HSE06 hybrid DFT predicts that Sr on Hf's site next to Ti on Hf's site in HfZrO4 (Pc) (an ordered alloy, in its lowest form at each charge) (remark: not checked against measurements) has a lowest principal value of the force dipole tensor at defect charge q = -2, Fermi level at the top of the valence band (positive when it dilates the crystal) of 11.0 eV, an elastic dipole tensor, middle principal component, q = -2, EF at VBM, positive if the defect expands the lattice of 14.5 eV and an elastic dipole tensor, max. principal value (q = -2, EF at VBM, > 0 for expansion) of 24.1 eV.
HSE06 hybrid DFT gives interstitial zinc (Zn_i) in periclase (MgO) (in the lowest-energy configuration along its migration path) (remark: not checked against measurements) a lowest eigenvalue of the elastic dipole tensor in charge state 0 (positive for lattice expansion) of 26.5 eV, an intermediate principal elastic dipole component, charge 0 (sign convention: positive = expansive) of 26.5 eV and a maximum eigenvalue of the elastic dipole tensor Pij for q = 0 (positive = expansive) of 41.8 eV.
r2SCAN meta-GGA predicts that the tin-vacancy pair (SnGa–VGa) in wurtzite GaN (ground-state structure at each charge state q) (remark: not checked against measurements) has a lowest principal value of the force dipole tensor at defect charge q = -2, Fermi level at the top of the valence band (positive when it dilates the crystal) of 8.9 eV, an elastic dipole tensor, middle principal component, q = -2, EF at VBM, positive if the defect expands the lattice of 10.3 eV and an elastic dipole tensor, max. principal value (q = -2, EF at VBM, > 0 for expansion) of 11.8 eV.
HSEsol predicts that the aluminum-fluorine pair (Al_Si–F_i) in alpha-quartz SiO2 (P3221) (ground-state structure at each charge state q) (remark: the supercell may bias an open shell's anisotropy; not checked against measurements) has a lowest principal value of the force dipole tensor at defect charge q = -1, Fermi level at the top of the valence band (positive when it dilates the crystal) of 4.5 eV, an elastic dipole tensor, middle principal component, q = -1, EF at VBM, positive if the defect expands the lattice of 7.8 eV and an elastic dipole tensor, max. principal value (q = -1, EF at VBM, > 0 for expansion) of 10.3 eV.
HSE06 hybrid DFT gives the lanthanum-vacancy pair (LaAl–VO) in alpha-Al2O3 (R-3c) (ground-state structure at each charge state q) (remark: not checked against measurements) a lowest eigenvalue of the elastic dipole tensor in charge state 0 (positive for lattice expansion) of 14.1 eV, an intermediate principal elastic dipole component, charge 0 (sign convention: positive = expansive) of 27.5 eV and a maximum eigenvalue of the elastic dipole tensor Pij for q = 0 (positive = expansive) of 28.1 eV.
r2SCAN meta-GGA predicts that the gallium-hafnium pair (GaAl–HfAl) in wurtzite AlN (ground-state structure at each charge state q) (remark: not checked against measurements) has a lowest principal value of the force dipole tensor at defect charge q = +1, Fermi level at the top of the valence band (positive when it dilates the crystal) of 11.1 eV, an elastic dipole tensor, middle principal component, q = +1, EF at VBM, positive if the defect expands the lattice of 11.3 eV and an elastic dipole tensor, max. principal value (q = +1, EF at VBM, > 0 for expansion) of 15.8 eV.
HSE06 hybrid DFT gives the fluorine-phosphorus pair (FO–PSi) in Si2N2O (Cmc21) (ground-state structure at each charge state q) (remark: not checked against measurements) a lowest eigenvalue of the elastic dipole tensor in charge state 0 (positive for lattice expansion) of 3.6 eV, an intermediate principal elastic dipole component, charge 0 (sign convention: positive = expansive) of 6.8 eV and a maximum eigenvalue of the elastic dipole tensor Pij for q = 0 (positive = expansive) of 10.9 eV.
DD-r2SCAN predicts that the magnesium-zinc pair (MgGa–ZnGa) in beta-Ga2O3 (C2/m) (ground-state structure at each charge state q) (remark: the supercell may bias an open shell's anisotropy; not checked against measurements) has a lowest principal value of the force dipole tensor at defect charge q = -1, Fermi level at the top of the valence band (positive when it dilates the crystal) of 6.0 eV, an elastic dipole tensor, middle principal component, q = -1, EF at VBM, positive if the defect expands the lattice of 8.5 eV and an elastic dipole tensor, max. principal value (q = -1, EF at VBM, > 0 for expansion) of 9.5 eV.
r2SCAN meta-GGA gives the aluminum-gold pair (AlSi–AuSi) in diamond cubic Si (Fd-3m) (ground-state structure at each charge state q) a lowest principal value of the force dipole tensor at defect charge q = +1, Fermi level at the top of the valence band (positive when it dilates the crystal) of -0.1 eV, an elastic dipole tensor, middle principal component, q = +1, EF at VBM, positive if the defect expands the lattice of 3.0 eV and an elastic dipole tensor, max. principal value (q = +1, EF at VBM, > 0 for expansion) of 10.6 eV.
GGA-PBEsol gives interstitial gold (Au_i) in zircon (ZrSiO4) (in the lowest-energy configuration along its migration path) (remark: a rival form or path lies close; not checked against measurements) a lowest principal value of the force dipole tensor at defect charge q = -1, Fermi level at the top of the valence band (positive when it dilates the crystal) of 13.6 eV, an elastic dipole tensor, middle principal component, q = -1, EF at VBM, positive if the defect expands the lattice of 19.9 eV and an elastic dipole tensor, max. principal value (q = -1, EF at VBM, > 0 for expansion) of 23.1 eV.
HSE06 hybrid DFT gives the aluminum-tungsten pair (AlHf–WHf) in monoclinic HfO2 (P21/c) (ground-state structure at each charge state q) (remark: the supercell may bias an open shell's anisotropy; not checked against measurements) a lowest eigenvalue of the elastic dipole tensor in charge state 0 (positive for lattice expansion) of -24.7 eV, an intermediate principal elastic dipole component, charge 0 (sign convention: positive = expansive) of -12.2 eV and a maximum eigenvalue of the elastic dipole tensor Pij for q = 0 (positive = expansive) of -7.1 eV.
HSE06 hybrid DFT predicts that the calcium-germanium pair (CaZr–GeZr) in monoclinic ZrO2 (ground-state structure at each charge state q) (remark: not checked against measurements) has a lowest principal value of the force dipole tensor at defect charge q = -2, Fermi level at the top of the valence band (positive when it dilates the crystal) of -4.8 eV, an elastic dipole tensor, middle principal component, q = -2, EF at VBM, positive if the defect expands the lattice of 2.3 eV and an elastic dipole tensor, max. principal value (q = -2, EF at VBM, > 0 for expansion) of 14.4 eV.